{"formula": "Ni3Si", "sg": "Pm-3m", "case": "Au on Ni's site, rich limits set by the pure elements or spontaneous vacancies, ignoring other compounds", "xc": "optB86b-vdW on r2SCAN geometries", "remark": "not checked against measurements", "dissolution energy of Au from bulk Au (Ni-rich) [eV]": 1.35, "dissolution energy of Au from bulk Au (Si-rich) [eV]": 0.75}
{"formula": "gas-phase dissociative ionization e⁻ + V(NtBu)H3 → V(NtBu)H2 + H⁺ + 2 e⁻", "xc": "ωB97M-V//ωB97X-D3(BJ)", "remark": "not checked against measurements; unsure, as CCSD(T) disagrees", "thermochemical onset at 0 K [eV]": 15.66}
{"formula": "SiH₃ on Si-precovered Ru(101̄5) (5.9 Si/nm²)", "case": "1.35 nm² surface supercell", "xc": "rev-vdW-DF2", "remark": "this method missed its lab check on clean surfaces; an adsorbed state may be short-lived", "ΔE_ads relative to the clean surface (positive = weaker adsorption) [eV]": 0.02}
{"formula": "amorphous InGaO_x (In/Ga = 1/1)", "case": "O atom (bonded to 2 In and 2 Ga; 2.23 Å from the defect) at an O vacancy (charge +2; the missing O was bonded to 1 In and 2 Ga; nearest metals In at 2.2 Å, Ga at 2.4 Å, Ga at 2.8 Å, In at 2.9 Å and In at 3.4 Å)", "xc": "r2SCAN meta-GGA", "remark": "not checked against measurements; a learned potential made the glass; includes a lasting rearrangement of the glass; without the cell's charged background, about 0.2 eV higher per unit of positive charge; with the core hole its sign may differ", "initial-state ΔBE(O 1s) vs. the O mean in the defect-free film [eV]": 0.24, "defect-induced initial-state shift in the O 1s binding energy of the same atom [eV]": 0.34}
{"formula": "Si(110) covered with hydrogen except at the reacting site", "case": "band of the rock of CH3 bonded to Ga (mixed with the bend of SiH bonded to three Si; the 3rd highest in wavenumber of 3 such; one mode per cell) at the reacting site after the step Ga(CH3)3(g) → Ga(CH3)2* + CH3* (at two bonded surface atoms (bare Si and bare Si)), 1.3 nm² supercell", "xc": "rev-vdW-DF2", "remark": "not checked against measurements; the product may have lower forms", "per-cell infrared absorption intensity for light polarized normal to the surface [km/mol]": 0.0}
{"formula": "zinc-blende CdTe", "case": "Bi atom occupying a Cd lattice site, chemical potentials referenced to the elemental phases", "xc": "r2SCAN+rVV10 with HSE06 band edges", "remark": "not checked against measurements", "ΔH_f (E_F = E_VBM + E_g/2) [eV]": 1.43, "stable charge state q at midgap E_F [e]": 1}
{"formula": "amorphous GaZnO_x (Ga/Zn = 1/2)", "case": "O atom (bonded to 3 Zn; 3.93 Å from the defect) at interstitial H (charge -1; as a hydroxyl; nearest metals Zn at 2.3 Å, Zn at 2.4 Å, Zn at 2.4 Å, Zn at 2.7 Å and Ga at 2.9 Å)", "xc": "r2SCAN meta-GGA", "remark": "such values missed their lab check; a learned potential made the glass; it may ionize in a larger cell; metals trap two of the electrons, and in HSE06 such forms are almost never as stable as charge +1; includes a lasting rearrangement of the glass", "¹⁷O QCC (C_Q) [MHz]": 1.97, "η_Q": 0.61}
{"formula": "gas-phase dissociative electron attachment e⁻ + Te(tBu)Cl → TeCl + tBu⁻", "xc": "PBE0-D3(BJ)//ωB97X-D3(BJ)", "remark": "not checked against measurements", "thermochemical onset at 0 K [eV]": 2.23}